Calculated properties

With LDA, we obtain for cubic NbW3 (Pm-3m) a volume of 16.1 A^3/atom.
Calculations on cubic BeTe (F-43m) with LDA yield a volume of 21.4 A^3/atom.